B2GP-PLYP-D3(BJ)//ωB97X-D3(BJ) run on gas-phase ion-pair formation e⁻ + Nb(NMe2)2 → Nb(NMe2)⁺ + NMe2⁻ + e⁻ (remark: not checked against measurements) finished: thermochemical threshold E_th(0 K) = 9.18 eV